Formula & Symmetry & System & Theory & Remark & Result \\
\hline
Ga$_{4}$In$_{3}$P$_{4}$As$_{3}$ & R3m & neutral vacancy on the In sublattice (next to 3 As and 1 P), supercell of 42 atoms & DFT-PBEsol & doubtful: it relaxed to a cell whose proportions differ from the given one's by over 8% & computed energy gap between occupied and unoccupied states 0.000 eV \\
CrZrVHfN$_{4}$ & Pmm2 & - & r2SCAN+rVV10 & - & magnetization M 0.58 μ_B/atom \\
ZrP$_{2}$O$_{6}$F$_{2}$ & - & H-on-F substitution in a sheet, on 1 of 6 sublattice sites & DFT-HSE06 & doubtful & conduction band minimum below the vacuum level 2.57 eV \\
RuPt & P4/nmm & neutral Pt vacancy, 36-atom cell & HSE12 & - & average DOS within approximately ±0.4 eV of the Fermi level 0.652 states/eV per atom \\
AgIrLa$_{2}$ & R$\bar{3}$m & - & DFT-HSE06 & doubtful & average DOS within approximately ±0.2 eV of the Fermi level 0.313 states/eV per atom \\
Ga$_{2}$Zn$_{3}$MgAu$_{2}$Ca$_{2}$ & C2 & - & PET-MAD-S 1.6 (machine-learned potential) & - & bulk elastic modulus 67 GPa \\
Ge$_{2}$VF$_{8}$ & C2/m & neutral vacancy on the F sublattice (next to 1 V), pure-element reservoirs, 33-atom supercell & HSE06+D3(BJ) & doubtful: it includes the strain energy of another functional's geometry & E$_{f}$ 3.64 eV \\
Au3AgSn3 & R-3 & Zn substituting for Ag, 1 in 4 & DFT-HSE06 & - & substitutional energy 0.03 eV \\
(110) half-Heusler RuZrSb surface & - & d$_{slab}$ = 19.9 Å & r2SCAN+SOC & - & WF 3.89 eV \\
Ag3AsS4 & Pmn21 & Ga substituting for As, 1 in 4 & DFT-HSE06 & doubtful: it includes the strain energy of another functional's geometry & substitutional energy 0.50 eV \\
(001) IrTiGe surface & Pnma & d$_{slab}$ = 7.3 Å & DFT-r2SCAN & - & average DOS within approximately ±0.2 eV of the Fermi level 0.667 states/eV per atom \\
ScK$_{3}$H$_{4}$F$_{2}$ & P$\bar{1}$ & - & PET-MAD-S 1.6 (machine-learned potential) & - & mean atomic volume 17.6 Å3/atom \\